r2SCAN+rVV10 predicts that Cs2PuBr4F2 (C2/m) has a total magnetic moment per atom of 0.4 μ_B/atom. DFT (r2SCAN) gives Ag4Ca2InSn3 (P-4m2) (remark: metallic, and in good metals electrons carry most of the heat) a Pugh ratio (K/G) of 3.85, a longitudinal wave velocity of 3.40 km/s, a shear wave velocity of 1.49 km/s, an average sound velocity of 1.69 km/s, a Debye temperature θ_D of 174 K and a minimal lattice thermal conductivity (k_min) of 0.43 W/m-K. DFT (r2SCAN) gives O5PaRbTi (C2/c) a ΔE(VB1–VB2) of 0.26 eV. DFT (r2SCAN) gives AlHf2Si2 (Immm) a shortest Si–Si bond length of 2.37 Å, a first-neighbor distance r(Al–Si) of 2.50 Å and a first-neighbor distance r(Hf–Si) of 2.77 Å. DFT (r2SCAN) predicts that CScTeY (P63mc) has a worst-axis resistivity scaling figure of merit ρ_0 × λ of 114 ×10⁻¹⁶ Ω m². DFT (r2SCAN) predicts that CsCl-type DyZn has a ⟨q_Bader⟩(Dy) of 1.32 e and a ⟨q_Bader⟩(Zn) of -1.32 e. DFT (r2SCAN) predicts that MnSc6Zn5 (Immm) has a magnetic polarization J of 0.15 T and a spin polarization ratio at the Fermi level of -31 %. hybrid DFT (HSE06) gives Cl8Mn3Na (C2/m) a calculated band gap of 0.8 eV. DFT (r2SCAN) predicts that Mn2TiV (Fm-3m) has a N(E_F) of 0.66 per eV per atom. DFT (r2SCAN) predicts that Fe3Ta4 (I4/mmm) has a calculated band gap of 0.0 eV. DFT (r2SCAN) predicts that Al2Cu9Ge (P4/mmm) has a CIE L* of 83, a CIE 1976 a* coordinate of 8, a CIELAB b* of 12 and a CIELAB chroma C* of 14. DFT (r2SCAN) predicts that NiPd4Pt (P2/m) has a first-neighbor distance r(Ni–Pd) of 2.66 Å and a first-neighbor distance r(Pd–Pt) of 2.70 Å.